- NbBr2 [C2/m]: r²SCAN+rVV10 site magnetic moment (max.) 0.22 μ_B, μ_0M_s 0.00 T
- rhombohedral Ni3Se8 (nickel selenide) [R-3]: r²SCAN+rVV10 (remark: the magnetic order is undecided) site magnetic moment (max.) 0.99 μ_B, μ_0M_s 0.05 T, absolute DOS spin polarization at EF 42 %, energy advantage of parallel spin alignment over the best alternative arrangement -47 meV per magnetic atom
- monoclinic Bi8V7MoO32 (bismuth vanadium molybdenum oxide) [C2]: DFT-r2SCAN site magnetic moment (max.) 0.39 μ_B, μ_0M_s 0.00 T, energy advantage of parallel spin alignment over the best alternative arrangement -11 meV per magnetic atom
- monoclinic Y2FeCrO6 (yttrium iron chromium oxide) [P21/c]: r²SCAN+rVV10 site magnetic moment (max.) 3.85 μ_B, μ_0M_s 0.21 T, energy advantage of parallel spin alignment over the best alternative arrangement -80 meV per magnetic atom
- Sc2V3O8 [C2/m]: DFT-r2SCAN site magnetic moment (max.) 1.38 μ_B, μ_0M_s 0.00 T, energy advantage of parallel spin alignment over the best alternative arrangement -15 meV per magnetic atom
- hexagonal GdBi3 intermetallic [P63/mmc]: r²SCAN+rVV10 site magnetic moment (max.) 7.14 μ_B, μ_0M_s 0.00 T, absolute DOS spin polarization at EF 0.00 %, energy advantage of parallel spin alignment over the best alternative arrangement -10 meV per magnetic atom
- monoclinic La3RuSn intermetallic [Pm]: DFT-r2SCAN (remark: the magnetic order is undecided) site magnetic moment (max.) 0.10 μ_B, μ_0M_s 0.04 T, absolute DOS spin polarization at EF 1 %
- triclinic Ir7TcN16 (iridium technetium nitride) [P1]: DFT-r2SCAN site magnetic moment (max.) 1.11 μ_B, μ_0M_s 0.00 T, energy advantage of parallel spin alignment over the best alternative arrangement -20 meV per magnetic atom
- cubic Nd2Tc2O7 (neodymium technetium oxide) [Fd-3m]: DFT-r2SCAN (remark: 4f moments left out) site magnetic moment (max.) 1.71 μ_B, μ_0M_s 0.00 T, energy advantage of parallel spin alignment over the best alternative arrangement -63 meV per magnetic atom
- trigonal MgTi2Ir3 intermetallic [P-3m1]: DFT-r2SCAN (remark: the magnetic order is undecided) site magnetic moment (max.) 0.23 μ_B, μ_0M_s 0.09 T, absolute DOS spin polarization at EF 17 %, energy advantage of parallel spin alignment over the best alternative arrangement 0.0 meV per magnetic atom
- monoclinic Nb3FeNd2Ca2O14 [P2/c]: r²SCAN+U (remark: 4f moments left out) site magnetic moment (max.) 4.03 μ_B, μ_0M_s 0.00 T, energy advantage of parallel spin alignment over the best alternative arrangement -8 meV per magnetic atom
- zinc-blende CoO: r²SCAN+U site magnetic moment (max.) 2.44 μ_B, μ_0M_s 0.00 T, energy advantage of parallel spin alignment over the best alternative arrangement -90 meV per magnetic atom [expt.: CoO (NaCl type): ordered moment = 3.8 μB (for Co, low temperature, type 2 structure, moment 11.5 deg from [001], neutron diffraction)]
- monoclinic Al2Ti7O15 (aluminum titanium oxide) [C2/m]: DFT-r2SCAN (remark: the magnetic order is undecided) site magnetic moment (max.) 0.40 μ_B, μ_0M_s 0.15 T, absolute DOS spin polarization at EF 89 %, energy advantage of parallel spin alignment over the best alternative arrangement 2 meV per magnetic atom
- SrMnGe2O6 [C2/c]: r²SCAN+U site magnetic moment (max.) 4.25 μ_B, μ_0M_s 0.00 T, energy advantage of parallel spin alignment over the best alternative arrangement -5 meV per magnetic atom
- tetragonal NdFe4B4 (neodymium iron boride) [P42/n]: DFT-r2SCAN (remark: 4f moments left out) site magnetic moment (max.) 1.82 μ_B, μ_0M_s 0.00 T, absolute DOS spin polarization at EF 0.00 %, energy advantage of parallel spin alignment over the best alternative arrangement -112 meV per magnetic atom [expt.: NdFe4B4 (phase not stated): saturation moment per atom = 0.189 μB (4.2 K, magnetisation in 1.8 T)]
- orthorhombic Sr6Mn3FeO14 (strontium manganese iron oxide) [Amm2]: DFT-r2SCAN (remark: the magnetic order is undecided) site magnetic moment (max.) 3.09 μ_B, μ_0M_s 0.28 T, absolute DOS spin polarization at EF 100 %, energy advantage of parallel spin alignment over the best alternative arrangement -37 meV per magnetic atom